Within r2SCAN+rVV10, C₁₈H₂₂CuN₄O₈S₂ (P1̄) is found to have an electron effective mass of 3.20 electron masses. Within r2SCAN+rVV10, C₁₀H₁₂O₈ (P1̄) is found to have an electron effective mass of 8.10 electron masses. Within r2SCAN+rVV10, silver mercury iodide (AgHg₂I) (R3m) is found to have an electron effective mass of 0.67 electron masses. Within r²SCAN, AlLi₂Na₃O₈Si₂ (Cmce) is found to have an electron effective mass of 0.50 electron masses.